DFT results

| Crystal | Symmetry | System | Theory | Remark | E_form [eV] |
|---|---|---|---|---|---|
| Pb5S2Se3 | C2/m, #12 | neutral Pb-on-Se antisite defect (Pb_Se) (site 1 of 2), 30-atom host supercell, chemical potentials taken from the elemental phases | GGA-PBEsol | doubtful | 2.6 |
| In5AlN2Sb4 | Pm | neutral Cu interstitial, 24-atom cell, from the pure elements | GGA-PBE | - | 0.6 |
| AgCuAl2 | P2/m, #10 | neutral missing Cu atom (V_Cu), 32-atom host supercell, chemical potentials taken from the elemental phases | MACE-MPA-0 (machine-learned potential) | - | 0.6 |
| Hf2Ti2CN3 | Pmm2, #25 | neutral missing Hf atom (V_Hf) (site 1 of 2), 32-atom host supercell, chemical potentials taken from the elemental phases | GGA-PBE | - | 4.4 |
| ZnGeN2 | R-3m, #166 | neutral missing Zn atom (V_Zn), 28-atom host supercell, chemical potentials taken from the elemental phases | MACE-MPA-0 (machine-learned potential) | - | 0.1 |
| SiGe7 | Cmm2, #35 | neutral Si-on-Ge antisite defect (Si_Ge) (site 2 of 4), (110) biaxial strain ε = -1%, 32-atom cell, Si-rich limit | PET-MAD-S 1.6+D3(BJ) (machine-learned potential) | - | 0.0 |
| NbO | Pm-3m | neutral O vacancy, 24-atom cell, O-rich | GGA-PBEsol | - | 6.1 |
| SnSi4C3Ge2 | Cm, #8 | neutral missing Si atom (V_Si) (site 3 of 4), 30-atom host supercell, chemical potentials taken from the elemental phases | GGA-PBEsol | doubtful: it includes the strain energy of another functional's geometry | 4.6 |
| Si2CGe | P3m1 | neutral Si vacancy (next to 3 C), 32-atom cell, from the pure elements | GGA-PBE | doubtful | -1.0 |
| NiPS3 | C2/m | neutral Ni-on-S antisite (site 2 of 2), 30-atom cell, from the pure elements | vdW-DF | doubtful: it includes the strain energy of another functional's geometry | 1.4 |
| Ga2AlPAs2 | P3m1, #156 | neutral Ga-on-As antisite defect (Ga_As) (next to 3 Al and 1 Ga), 24-atom host supercell, chemical potentials taken from the elemental phases | PET-MAD-S 1.6+D3(BJ) (machine-learned potential) | - | 3.0 |
| MgCd4Se3Te2 | Cm, #8 | neutral missing Se atom (V_Se) (next to 4 Cd), 30-atom host supercell, chemical potentials taken from the elemental phases | GGA-PBEsol | - | 2.7 |
| GaAl3N4 | Pm, #6 | neutral native N interstitial (N_i), 32-atom host supercell, chemical potentials taken from the elemental phases | LDA | doubtful: it includes the strain energy of another functional's geometry | 3.8 |
| GeSi3O8 | Cmmm, #65 | neutral missing Si atom (V_Si) (site 2 of 2), 24-atom host supercell, chemical potentials taken from the elemental phases | r²SCAN | doubtful: it includes the strain energy of another functional's geometry | 15.0 |
| HfZrS2Se2 | Pm | neutral H interstitial, 24-atom cell, from the pure elements | PBE+D3(BJ) | - | 0.7 |
| TeSe | P3221 | neutral Se vacancy, 24-atom cell, Se-rich | PBE+D3(BJ) | - | 0.9 |
| YScN2 | P-1, #2 | neutral missing N atom (V_N) (next to 3 Sc and 3 Y), 24-atom host supercell, chemical potentials taken from the elemental phases | SevenNet-0 (machine-learned potential) | - | 3.9 |
| HfWO4 | P4/mmm, #123 | neutral missing W atom (V_W), 24-atom host supercell, chemical potentials taken from the elemental phases | GGA-PBE | doubtful: it includes the strain energy of another functional's geometry | -1.3 |
| hcp Y | - | neutral native Y interstitial (Y_i), 36-atom host supercell, chemical potentials taken from the elemental phases | GGA-PBEsol | - | 2.5 |
| monoclinic ZrO2 | P21/c | neutral O vacancy (3-fold site), 24-atom cell, Zr-rich | LDA | doubtful: it includes the strain energy of another functional's geometry | 1.1 |
| Ge3C | P3m1 | neutral Ge-on-C antisite (site 1 of 2), 32-atom cell, Ge-rich | GGA-PBEsol | doubtful: it includes the strain energy of another functional's geometry | 0.5 |
| gray As | - | neutral B in an interstitial position (B_i), 32-atom host supercell, chemical potentials taken from the elemental phases | PBE+D3(BJ) | - | 2.6 |
| SiC | I-4m2, #119 | neutral O in an interstitial position (O_i), (001) biaxial strain ε = +1%, 32-atom cell, Si-rich limit | GGA-PBE | - | 1.2 |
| Cd4Hg2SSe5 | Cm, #8 | neutral missing Cd atom (V_Cd) (site 3 of 4), 36-atom host supercell, chemical potentials taken from the elemental phases | r²SCAN | - | 3.6 |